Calculations on Mg3Cd2BeS3Te3 (space group Cm) with PET-OMat-S+D3(BJ) (machine-learned potential) yield a bulk modulus of 48 GPa.
Calculations on a neutral H interstitial defect in GaAl₆As₇ (space group I4̄m2, no. 119) (28-atom cell, from the pure elements) with r²SCAN+rVV10 (remark: doubtful: it includes the strain energy of another functional's geometry) yield a formation energy of 1.94 eV.
With PBEsol, we obtain for the (010) surface of CuHgO2 (space group C2/m) (6.0 Å film) a largest spin moment on one atom of 0.000 μB.
Calculations on a neutral Sb vacancy in CuSnSb (space group P3m1, no. 156) (27-atom cell, from the pure elements) with SevenNet-l3i5 (machine-learned potential) yield a formation energy of 1.11 eV.
Calculations on a slab cut parallel to the (001) plane of ordered Mg₀.₂Cd₀.₈O (about 9 Å thick) with LDA yield an ionization energy of 5.29 eV.
With TM, we obtain for IrAsTe (space group Pmn2₁, no. 31) (remark: doubtful: the gap is so narrow that the bands may be crossed or inverted) a calculated smallest direct gap of 1.256 eV.
Calculations on LiRhS₂ (space group P3̄m1, no. 164) with r²SCAN yield a volume of 15.6 Å³ per atom.
Calculations on the (001) facet of La₂Sb (space group Pnma, no. 62) (21.0 Å film) with HSE12 yield a work function of 2.64 eV.
Calculations on the (100) surface of Au3Ag2In (space group Pmmn) (9.6 Å film) with r²SCAN+SOC yield a density of states within about 0.2 eV of the Fermi level of 0.322 states/eV per atom.
Calculations on IrCo₃Te₈ (space group C2/m, no. 12) with rVV10 yield a bulk modulus of 53 GPa.
Calculations on the (112̄0) facet of CaAg₂S₂ (space group P3̄m1, no. 164) (10.3 Å film) with PBEsol yield an ionization energy of 4.73 eV.
Calculations on the (101̄1) facet of CoNi (space group P3̄m1, no. 164) (8.2 Å film) with PET-OMat-S (machine-learned potential) yield a surface energy of 2.62 J/m².
Calculations on the (010) facet of cementite-type Cr₃C (16.5 Å film) with HSE06 yield a work function of 4.31 eV.
Calculations on the (112̄0) facet of Ba₂MgAu (space group R3m, no. 160) (14.2 Å film) with r²SCAN+SOC (remark: doubtful: it includes the strain energy of another functional's geometry) yield a surface energy of 0.45 J/m².
Calculations on substitutional Nb on the Si site in silicon ditelluride (space group C2/c, no. 15) (1 in 12) with PBEsol yield a net spin moment of the cell of 0.967 μB and a largest spin moment on one atom of 0.846 μB.
Calculations on the (001) facet of Cu₂ZrSSeTe (space group C2/m, no. 12) (21.1 Å film) with HSE06 yield a mean distance to the nearest neighbour of 2.447 Å, a distance between the film's outermost nuclei of 20.11 Å and a shortest distance between two atoms of 2.362 Å.
With r²SCAN, we obtain for substitutional Pt on the Pd site in La₂Pd₂In (space group P4/mbm, no. 127) (1 in 12) a substitution energy of -0.71 eV.
With HISS, we obtain for the (010) facet of MgCu₂SiSe₃Te (space group Cm, no. 8) (16.3 Å film) (remark: doubtful: it includes the strain energy of another functional's geometry) a surface energy of 0.51 J/m².
Calculations on NbMoWPt₂Si₆ (space group Cm, no. 8) with LDA (VWN) yield a density of states within about 0.4 eV of the Fermi level of 0.477 states/eV per atom.
Calculations on V6Ga2C (space group I4/mmm) with PBEsol yield a lowest optical phonon at the zone centre (negative if imaginary) of 89.76 cm⁻¹.
With r²SCAN+SOC, we obtain for the (101̄0) facet of MgLaZn (space group P6̄2m, no. 189) (6.4 Å film) (remark: doubtful) a density of states within about 0.2 eV of the Fermi level of 0.997 states/eV per atom.
With OFR2, we obtain for CaLa₂Ag₆ (space group P6/mmm, no. 191) (remark: doubtful: it includes the strain energy of another functional's geometry) a formation energy of -0.26 eV per atom.
Calculations on substitutional P on the Se site in ordered CdS₀.₅Se₀.₅ (space group P4̄m2, no. 115) (1 in 8) with HSE06 (remark: doubtful: the k-mesh, or the interpolation on it, may be too coarse) yield a net spin moment of the cell of 1 μB and a largest spin moment on one atom of 0.372 μB.
Calculations on the (101) facet of MoSi2-type Au₂Al (12.4 Å film) with HSE06 yield a density of states within about 0.2 eV of the Fermi level of 0.197 states/eV per atom.